Simulation summary

Within harmonic transition-state theory on rev-vdW-DF2, O$_2$* → 2 O* on Cp-precovered Ru(0001) (1.9 Cp/nm²) (surface cell area 1.59 nm²) (remark: this method missed its lab check on clean surfaces' barriers; an adsorbed state may be short-lived; the saddle is mainly another motion than the bond's breaking) is found to have a log10(k$_f$/s⁻¹) at 200 °C of 10.5, a log10(k$_f$/s⁻¹) at 300 °C of 10.8 and a log10(k$_f$/s⁻¹) at 400 °C of 11.1.

CH$_3$C(CH$_2$)N* + O* → CH$_3$C(CH)N* + OH* on W(110) was studied in harmonic transition-state theory on optB88-vdW//rev-vdW-DF2 (remark: the same calculation in rev-vdW-DF2 missed its lab check on barriers), where its log10 of the forward rate constant in s⁻¹ at 200 °C, per site at unit coverages equals 0.3, its log10 of the forward rate constant in s⁻¹ at 300 °C, per site at unit coverages equals 2.5, its log10 of the forward rate constant in s⁻¹ at 400 °C, per site at unit coverages equals 4.1 and its log10 of the reverse rate constant in s⁻¹ at 300 °C, per site at unit coverages equals 8.7.

the formation of SiH$_2$* and hfac* from SiH$_2$OC(CF$_3$)(CHC(CF$_3$)(O))* on the (211) facet of Ir (hfac: hexafluoroacetylacetonate) was studied in harmonic transition-state theory on rev-vdW-DF2 (remark: this method missed its lab check on barriers; a pose with a barely broken bond is lower), where its log10(k$_f$/s⁻¹) at 200 °C equals 1.6, its log10(k$_f$/s⁻¹) at 300 °C equals 3.6 and its log10(k$_f$/s⁻¹) at 400 °C equals 5.1.

H$_2$* dissociation to 2 H* on Rh(211) was studied in harmonic transition-state theory on r2SCAN+rVV10//rev-vdW-DF2 (remark: the same calculation in rev-vdW-DF2 missed its lab check on barriers; it probably has a faster way to split; the slab's lower magnetic state isn't used), where its log10(k$_f$/s⁻¹) at 200 °C equals 13.0, its log10(k$_f$/s⁻¹) at 300 °C equals 13.1, its log10(k$_f$/s⁻¹) at 400 °C equals 13.1, its log10 of the reverse rate constant in s⁻¹ at 300 °C, per site at unit coverages equals 8.2 and its log10 of the reactive sticking probability at 300 °C equals 0.0.

Within harmonic transition-state theory on optB88-vdW//rev-vdW-DF2, MoBr* dissociation to Mo* and Br* on the Mo(321) surface (remark: the same calculation in rev-vdW-DF2 missed its lab check on barriers; no saddle, as the path falls straight to the products) is found to have a log10(k$_f$/s⁻¹) at 200 °C of 11.6, a log10(k$_f$/s⁻¹) at 300 °C of 11.7, a log10(k$_f$/s⁻¹) at 400 °C of 11.8 and a log10 of the reverse rate constant in s⁻¹ at 300 °C, per site at unit coverages of 11.3.

CCHCHCHC(a) → CHCHC(a) + CHC(a) at the Al-terminated Al$_3$Ti(110) surface was studied in harmonic transition-state theory on r2SCAN+rVV10//rev-vdW-DF2 (remark: the same calculation in rev-vdW-DF2 missed its lab check on barriers), where its log10(k$_f$/s⁻¹) at 200 °C equals 0.0, its log10(k$_f$/s⁻¹) at 300 °C equals 2.3, its log10(k$_f$/s⁻¹) at 400 °C equals 3.9 and its log10 of the reverse rate constant in s⁻¹ at 300 °C, per site at unit coverages equals 4.9.

the reaction cyclo[CH(Si)CHCHCHCH]* → (Cp)* + Si* on Co/Si-terminated CoSi(100) was studied in harmonic transition-state theory on r2SCAN+rVV10//rev-vdW-DF2 (remark: the same calculation in rev-vdW-DF2 missed its lab check on barriers; the slab's lower magnetic state isn't used), where its log10(k$_f$/s⁻¹) at 200 °C equals 9.5, its log10(k$_f$/s⁻¹) at 300 °C equals 10.2, its log10(k$_f$/s⁻¹) at 400 °C equals 10.8 and its log10 of the reverse rate constant in s⁻¹ at 300 °C, per site at unit coverages equals 9.4.

splitting of chemisorbed MoOI$_2$ into adsorbed MoI$_2$ and an oxygen adatom on Si-terminated Mo$_3$Si(110) was studied in harmonic transition-state theory on rev-vdW-DF2 (remark: this method missed its lab check on barriers; the saddle has no imaginary mode on a rigid slab), where its log10(k$_f$/s⁻¹) at 200 °C equals 3.3, its log10(k$_f$/s⁻¹) at 300 °C equals 5.0, its log10(k$_f$/s⁻¹) at 400 °C equals 6.1 and its log10 of the reverse rate constant in s⁻¹ at 300 °C, per site at unit coverages equals 7.2.

SiH$_3$N(CH$_3$)$_2$(a) → N(CH$_3$)$_2$(a) + SiH$_3$(a) on the Si-terminated (111) surface of TiSi$_2$ with the C54 structure was studied in harmonic transition-state theory on RPBE//rev-vdW-DF2 (remark: only an estimate, as no saddle converged), where its log10(k$_f$/s⁻¹) at 200 °C equals 8.8, its log10(k$_f$/s⁻¹) at 300 °C equals 9.5, its log10(k$_f$/s⁻¹) at 400 °C equals 9.9, its log10 of the reverse rate constant in s⁻¹ at 300 °C, per site at unit coverages equals 9.5 and its log10 of the reactive sticking probability at 300 °C equals -8.9.

Within harmonic transition-state theory on optB88-vdW//rev-vdW-DF2, bond cleavage in CH$_4$* yielding CH$_3$* + H* on ε-TaN(10-11) terminated by N atoms (remark: the same calculation in rev-vdW-DF2 missed its lab check on barriers) is found to have a log10(k$_f$/s⁻¹) at 200 °C of 9.7, a log10(k$_f$/s⁻¹) at 300 °C of 10.1, a log10(k$_f$/s⁻¹) at 400 °C of 10.5, a log10 of the reverse rate constant in s⁻¹ at 300 °C, per site at unit coverages of 2.4 and a log10 of the reactive sticking probability at 300 °C of -0.6.

the reaction SiFCH3* → CH3* + SiF* on Si-terminated hexagonal MoSi2(10-11) was studied in harmonic transition-state theory on r2SCAN+rVV10//rev-vdW-DF2 (remark: the same calculation in rev-vdW-DF2 missed its lab check on barriers), where its log10(k$_f$/s⁻¹) at 200 °C equals 0.7, its log10(k$_f$/s⁻¹) at 300 °C equals 2.8, its log10(k$_f$/s⁻¹) at 400 °C equals 4.2 and its log10 of the reverse rate constant in s⁻¹ at 300 °C, per site at unit coverages equals 1.1.

the bond scission of adsorbed BH$_2$Cl that gives BH$_2$* and Cl* on copper (111) was studied in harmonic transition-state theory on rev-vdW-DF2 (remark: this method missed its lab check on barriers), where its log10(k$_f$/s⁻¹) at 200 °C equals 9.8, its log10(k$_f$/s⁻¹) at 300 °C equals 10.3, its log10(k$_f$/s⁻¹) at 400 °C equals 10.7, its log10 of the reverse rate constant in s⁻¹ at 300 °C, per site at unit coverages equals 10.5 and its log10 of the reactive sticking probability at 300 °C equals 0.0.